First-principles data

1. Co(CH2CHCH2)(CO)(ads) on CoSi(100) with Co/Si termination: rev-vdW-DF2 shortest bond from adsorbate Co to surface Si 2.21 Å, shortest bond from adsorbate Co to surface Co 2.52 Å, shortest bond from adsorbate C to surface Si 1.93 Å, shortest bond from adsorbate C to surface Co 1.96 Å, shortest bond from adsorbate H to surface Co 1.75 Å, longest Co-C bond length within the adsorbate 2.11 Å